Calculations on O8 Ta2 Zn3 (space group No. 15) with GGA-PBEsol yield a ρ$_{calc}$ of 7.17 g/cm^3 and a formation energy with respect to competing phases of 1 meV/atom.

With Boltzmann equation in the hybrid HSE06, we obtain for gallium(III) telluride (space group No. 9) a HSE06 BTE fraction of phonon thermal conductivity arising from intermode tunneling at room temperature of 1.97 %, a κ$_{L}$,max/κ$_{L}$,min (HSE06, 300 K) of 1.45, a HSE06 lattice thermal conductivity along the least conductive direction at room temperature of 2.45 W/(m·K), a HSE06 average phonon linewidth-to-frequency ratio at room temperature of 1.2 % and a mean phonon thermal conductivity at room temperature from Boltzmann transport with the HSE06 hybrid functional of 2.97 W/(m·K). As measured, Ga2Te3 (sphalerite, F-43m) has a thermal conductivity of 1.4 W/(m K) (approximate).

Calculations on CaLaMnNbO6 (space group Pc) with r²SCAN+U yield a formation energy of -3.19 eV atom⁻¹.

With r²SCAN, we obtain for Dy2 Ni1 Si2 (space group No. 12) (remark: 4f moments left out; the magnetic order is undecided) a maximum local magnetic moment of 0.16 Bohr magnetons, a spontaneous magnetization of 0.08 T and a magnitude of the spin polarization at the Fermi level of 38 %.

Calculations on NaInS2 (space group I-42d) with r²SCAN+rVV10 yield a shear elastic modulus of 8 GPa and a tensile modulus of 22 GPa.

With HSE, we obtain for olivine-type LiScSiO$_{4}$ a theoretical minimum direct band gap of 6.69 eV.

Calculations on Cs12S3I5 (space group P-62m) with r²SCAN+rVV10 yield a ρ$_{calc}$ of 3.52 g/cm^3, a formation energy with respect to competing phases of 65 meV/atom, a cohesive energy E$_{c}$ of 2.69 eV atom⁻¹ and a density of states at the Fermi energy of 0.16 per eV per atom.

Calculations on strontium aluminum niobate (space group No. 225) with r²SCAN+rVV10 yield a formation energy of -3.37 eV atom⁻¹.

Calculations on Ca2 Rh3 Sb1 (space group No. 166) with r²SCAN yield an atomic volume of 19.0 Å³/atom.

With PBE0, we obtain for orthorhombic bismuth metasilicate (space group No. 36) a theoretical minimum direct band gap of 4.77 eV, a theoretical E$_{g}$ (with SOC) of 4.45 eV, a ρ$_{calc}$ of 7.76 g/cm^3 and a formation energy with respect to competing phases of 22 meV/atom.

Calculations on InGa7As8 (space group F-43m) with HSE yield a theoretical E$_{g}$ of 1.06 eV.

With r²SCAN+U, we obtain for the Ca2 Mn3 O8(22-1) surface (space group No. 12) a surface energy γ of 1.28 J/m2.

With r²SCAN, we obtain for Na1 O8 Ta3 (space group No. 72) a κ$_{L}$ along a at room temperature (BTE, r2SCAN) of 4.04 W/(m·K), a BTE-calculated b-direction phonon thermal conductivity κ$_{ph}$ at room temperature in r2SCAN of 2.99 W/(m·K), a r2SCAN BTE lattice thermal conductivity along c at room temperature of 2.44 W/(m·K), a phonon mean free path at which the normalized cumulative κ$_{L}$ reaches 0.5 (BTE with r2SCAN, T = 300 K) of 8.0 nm, an average lattice thermal conductivity κ$_{L}$ at room temperature without isotope scattering (Boltzmann transport equation, r2SCAN) of 3.16 W/(m·K) and a relative weight of four-phonon processes in the scattering of heat-conducting phonons at room temperature (r2SCAN Boltzmann transport) of 12.9 %.

With r²SCAN, we obtain for Cd1 Mn2 O6 Sn1 (space group No. 146) a ρ$_{calc}$ of 6.37 g/cm^3, a formation energy with respect to competing phases of 51 meV/atom and a cohesive energy E$_{c}$ of 4.60 eV atom⁻¹.

With r²SCAN, we obtain for the (20-1) surface of Dy2Hg3 (space group P21/m) a surface energy γ of 0.95 J/m2.

With r²SCAN, we obtain for Ge1 O5 Sr3 (space group No. 108) an atomic volume of 14.8 Å³/atom.